Crystal, Case, Theory, Remark, Result
clean Cu(111), "reaction Si(OH)(OtBu)3 → C12H27O4Si* + H* (by O-H scission; Si(OH)(OtBu)3 = tris(tert-butoxy)(hydroxy)silane), 1.48 nm² surface unit cell, gas-phase pressure of 10 Pa", transition-state theory on optB88-vdW//r2SCAN+rVV10, r2SCAN+rVV10 missed its lab check on sticking probabilities, "Arrhenius activation energy at 250 °C, relative to the adsorbed state 0.82 eV; log10 of the rate constant from the adsorbed state in s⁻¹ at 250 °C 4.8; log10 kr (reverse reaction, kr in s⁻¹) at 250 °C 2.3; log10 of the fraction of impinging molecules that react at 250 °C -2.3"
"amorphous Al2O3 with 7.2 OH per nm², carrying the product of O-H* + RuCpEt(CO)2 → O-RuEt(CO)2* + CpH", "H2 adsorbed, in-plane cell area 1.11 nm²", transition-state theory on r2SCAN+rVV10, not checked against measurements; one patch of a glass that a learned potential made; the precursor's own reaction is doubtful; the slab has a lower form, log10 of the pre-exponential factor for molecular desorption in s⁻¹ at 250 °C 12.4; log10 of the molecular desorption rate constant in s⁻¹ at 150 °C 12.9; log10 of the molecular desorption rate constant in s⁻¹ at 250 °C 12.8; log10 of the molecular desorption rate constant in s⁻¹ at 350 °C 12.7; log10 of the molecular desorption rate constant in s⁻¹ at 450 °C 12.7
O-terminated TiN(111) with 1 ML O on the sites of the next N layer and H on 1/3 of the O atoms, "tetraisopropoxohafnium adsorbed, in-plane cell area 1.62 nm²", transition-state theory on optB88-vdW//r2SCAN+rVV10, not checked against measurements, Arrhenius activation energy of molecular desorption at 250 °C 3.00 eV; log10 of the molecular desorption rate constant in s⁻¹ at 150 °C -13.2; log10 of the molecular desorption rate constant in s⁻¹ at 250 °C -6.4; log10 of the molecular desorption rate constant in s⁻¹ at 350 °C -1.8; log10 of the molecular desorption rate constant in s⁻¹ at 450 °C 1.6
a-SiO2 slab with 4.1 surface OH per nm², "H2 adsorbed on a full inhibitor layer of (dimethylamino)dimethyl(octyl)silane (bound by SiMe2(nOct)(NMe2) + H* → SiC10H23* + C2H7N; 2.8 per nm²), in-plane cell area 1.45 nm²", ωB97M-V//r2SCAN+rVV10, r2SCAN+rVV10 missed its lab check on layers' densities and losses; one patch of a glass that a learned potential made; the reference surface relaxed to a lower form; the slab has a lower form, "adsorption energy for molecular (undissociated) adsorption, negative if favorable -0.11 eV"
bare Ru(0001), "RuO4 adsorbed on a full inhibitor layer of butanoic acid (bound by nPrCOOH → C4H7O2* + ½ H2; 6.3 per nm²), less one molecule per cell,, 1.57 nm² cell, gas at 10 Pa", transition-state theory on rev-vdW-DF2//r2SCAN+rVV10, "not checked against measurements; it binds more strongly between the inhibitors; the adsorbed precursor is ionized, so this holds only at about one per cell; with estimated vibrations", "base-10 logarithm of the equilibrium fractional coverage of the intact adsorbate at 250 °C, without reactions -4.5"
amorphous Si3N4 with 4.3 NH2 and 4.3 NH per nm², "reaction Mo(CO)6 → Mo(CO)5* + CO at a full inhibitor layer of octylphosphonic acid (bound by OctPO3H2 + NH2* → PC8H18O3* + NH3; 4.3 per nm²), 1.16 nm² cell", r2SCAN+rVV10, "not checked against measurements; from a constrained structure, not a true saddle; its edge-sharing tetrahedra may be unusually reactive; one patch of a glass that a learned potential made; other bonds change too; the slab has a lower form", "transition-state energy relative to the separated reactants 8.05 eV; activation energy from the adsorbed state 8.54 eV; TS energy on the inhibited surface relative to that on the uninhibited surface, each at its best site 7.51 eV"
"aminated monoclinic HfO2(001), with 3.8 bridging NH2 and 3.8 bridging OH per nm²", "reaction O-H* + HfCl4 → O-HfCl3* + HCl at a full inhibitor layer of aniline (bound by aniline + NH2* → C6H6N* + NH3; 3.8 per nm²), 1.06 nm² cell", HSE06-D3(BJ)//r2SCAN+rVV10, not checked against measurements; the slab has a lower form, reaction energy from the separated reactants to the separated products -0.24 eV
clean W(110), "reaction [C4H9S]* + Si2Cl6 → Cl* + [C4H9S]Si(SiCl3)Cl2 at a full inhibitor layer of butanethiol (bound by BuSH → C4H9S* + ½ H2; 6.1 per nm²), less one molecule per cell,, in-plane cell area 1.48 nm²", r2SCAN+rVV10, "not checked against measurements; from a constrained structure, not a true saddle; the reference layer relaxed to a lower form; the top may be a constrained point on the way into the layer", transition-state energy relative to the separated reactants 1.19 eV
bare Pt(111), "reaction C2H3O2* + H2O → AcOH + OH* at a full inhibitor layer of acetic acid (bound by AcOH → C2H3O2* + ½ H2; 7.2 per nm²), 1.67 nm² cell", r2SCAN+rVV10, -, dTS(H–O) of the bond formed in the reaction 1.45 Å; O–H separation at the saddle point for the bond that breaks 1.05 Å; shorter of the two scissile oxygen–platinum bond distances at the transition state 2.93 Å; longer of the two scissile O–Pt bond lengths in the TS geometry 3.89 Å; lower limit of the transition-state imaginary frequency 47 cm⁻¹; ZPE(TS) − ZPE(separated reactants) 0.08 eV